Simulation summary

Crystal, Space group, System, Functional, Remark, Result
YIn6GaN8, P-42m, -, HSE, -, calculated widest gap near the Fermi level 1.366 eV; calculated gap between filled and empty levels 1.366 eV
hexagonal InSn3, P63/mmc, "(0001) surface, 10.9 Å thin film", HSE, doubtful: it includes the strain energy of another functional's geometry, surface energy 0.33 J/m²
tetragonal Zr3TiPt4Pd8, I4/mmm, -, EAM (force field), -, volume 16.8 Å³ per atom
hexagonal LaNiSb, P63/mmc, "(11-20) surface, 6.5 Å thin film", r2SCAN+rVV10, -, ionization energy 3.68 eV
hexagonal CaY2Ag6, P6/mmm, "(10-10) surface, 7.0 Å thin film", LDA, doubtful: it includes the strain energy of another functional's geometry, surface energy 1.38 J/m²
monoclinic MgGaAs, C2, -, r²SCAN, -, lattice constant a 7.862 Å; lattice constant b 4.545 Å; lattice constant c 7.938 Å; density 4.173 g/cm³; mean distance to the nearest neighbour 2.559 Å; β of the conventional cell 108.5 °
monoclinic Ba6PdN, C2/m, -, GGA-PBEsol, -, formation energy -0.30 eV per atom
tetragonal Mn2GaGe, I4mm, "(110) surface, 5.7 Å thin film", r²SCAN, -, surface energy 1.12 J/m²